Simulation summary

According to r2SCAN, Fe4HfNi (space group F-43m) has a volume of 13.1 Å³ per atom.
According to r2SCAN, Cr substituting for Ti in Ti2InN (space group P63/mmc) (1 in 16) has a density of states within about 0.4 eV of the Fermi level of 0.510 states/eV per atom, a spin polarisation near the Fermi level of 1.51 %, a net spin moment of the cell of 1.979 μB and a largest spin moment on one atom of 2.521 μB.
At the HSEsol level, AlAs4BiGa2In2 (space group C222_1) (remark: doubtful: it includes the strain energy of another functional's geometry) shows an energy of mixing from In2Al3As4Bi and In2Ga3As4Bi in the I-4m2 structure of 8.844 meV/atom.
At the PBEsol level, Ag2CaN2Rh2Sr3 (space group Fmmm) shows a formation energy of -0.52 eV per atom.
At the AM05 level, Pt2SnSr5 (space group I4/mcm) shows a density of states within about 0.4 eV of the Fermi level of 0.562 states/eV per atom.
At the r2SCAN level, Ba3MnO9Sb2 (space group P-3m1) shows a lattice constant a of 5.811 Å and a lattice constant c of 7.145 Å.
At the PET-MAD-S 1.6+D3(BJ) (machine-learned potential) level, CsRbI2Cl12 (space group R-3m) shows a volume of 30.7 Å³ per atom.
At the PBEsol level, a neutral zinc-site vacancy (12-fold site) in Ag5AuZn6 (space group P-1) (24-atom cell) shows a largest shift of a host atom of 0.453 Å.
At the HSE06 level, the C2SbSc4Te (11-20) surface (space group P-6m2) (8.6 Å film) shows a work function of 3.88 eV.
According to r2SCAN+SOC, a neutral indium-site vacancy in AuInSb (space group P3m1) (27-atom cell, from the pure elements) (remark: doubtful: it includes the strain energy of another functional's geometry) has a formation energy of 1.07 eV.
At the r2SCAN level, palladium incorporated on the cobalt sublattice (next to 4 Co and 8 Ni) in Co3Ni4W (space group I4/mmm) (1 in 12) shows a substitution energy of 0.24 eV.
According to SevenNet-0 (machine-learned potential), Bi2Ca5O2 (space group P4/mmm) has a volume of 24.8 Å³ per atom.
At the r2SCAN level, the La2PtSi2 (010) surface (space group C2/m) (6.4 Å film) (remark: doubtful: it includes the strain energy of another functional's geometry) shows a surface energy of 1.37 J/m².
At the PBEsol level, the Ba3Mg2Zn (110) surface (space group P4/mmm) (11.6 Å film) (remark: doubtful) shows a density of states within about 0.2 eV of the Fermi level of 1.112 states/eV per atom.
According to HSE06, HfNiSi2Ti (space group Pmc2_1) has a theoretical band gap of 0.00 eV.
According to OFR2, the nickel germanide (001) surface (space group P4/nmm) (19.2 Å film) has a work function of 4.65 eV.
According to HSE06, zirconium incorporated on the yttrium sublattice (site 1 of 3) in Rh3Y7 (space group P6_3mc) (1 in 28) has a density of states within about 0.4 eV of the Fermi level of 0.888 states/eV per atom.
According to r2SCAN, As3Ga6N2P (space group P1) has a lattice constant a of 3.713 Å, a lattice constant b of 6.442 Å and a lattice constant c of 9.759 Å.
According to PBEsol, B2NP (space group P-4m2) (remark: doubtful) has a mean electron effective mass of 0.31 electron masses.
According to r2SCAN, In substituting for Si in ThSiSe (space group I4/mmm) (1 in 10) has a lattice constant a of 4.030 Å, a lattice constant c of 17.75 Å, a mean distance from the doped site to its 8 nearest neighbours of 3.079 Å and a change in volume per atom of 1.346 %.
According to MS1, Al3Nb2 (space group C2/m) (remark: doubtful: it includes the strain energy of another functional's geometry) has a formation energy of -0.31 eV per atom.
At the HSE06 level, the AuIrTi4 (101) surface (space group P4/mmm) (11.6 Å film) shows a work function of 3.22 eV.
At the HSE06 level, the (100) surface of Ta7Nb (space group I4/mmm) (7.0 Å film) shows a work function of 4.94 eV.
At the WC level, a neutral interstitial lithium atom in BrHNa2O (space group P2_1/m) (30-atom cell, from the pure elements) (remark: doubtful: it includes the strain energy of another functional's geometry) shows a formation energy of 1.23 eV.
At the HSE12s level, the AgSb5Sn4 (110) surface (space group I4/mmm) (12.0 Å film) (remark: doubtful) shows a density of states within about 0.2 eV of the Fermi level of 0.373 states/eV per atom.
According to r2SCAN, CrFeGaV (space group F-43m) (remark: doubtful) has a density of states within about 0.4 eV of the Fermi level of 0.791 states/eV per atom, a spin polarisation near the Fermi level of -8.86 % and a largest spin moment on one atom of 2.543 μB.
According to optB88-vdW, PtSe3Ta2Te3 (space group Cm) (remark: doubtful: it includes the strain energy of another functional's geometry) has an energy of mixing from PtTa2Se6 and PtTa2Te6 in the C2/m structure of -5.844 meV/atom.
At the r2SCAN+rVV10 level, the CoIrLaO6 (11-20) surface (space group P312) (5.0 Å film) (remark: doubtful: it includes the strain energy of another functional's geometry) shows a surface energy of 1.21 J/m².
At the PET-OMat-S (machine-learned potential) level, a neutral titanium-on-iridium antisite in CrIrTi2 (space group P4/mmm) (32-atom cell, from the pure elements) shows a formation energy of 2.56 eV.
At the HISS+SOC level, the KLuO2 (11-20) surface (space group P6_3/mmc) (5.0 Å film) shows an electron affinity of 1.01 eV.
At the r2SCAN level, neutral interstitial cadmium in Cd4Se3Te (space group P3m1) (48-atom cell) shows a largest shift of a host atom of 0.171 Å.
According to AM05, a neutral Ba vacancy (site 1 of 3) in Ba3Mn2CoO9 (space group R3m) (30-atom cell) has a density of states within about 0.4 eV of the Fermi level of 0.515 states/eV per atom, a spin polarisation near the Fermi level of -33.58 %, a net spin moment of the cell of 3.296 μB and a largest spin moment on one atom of 2.463 μB.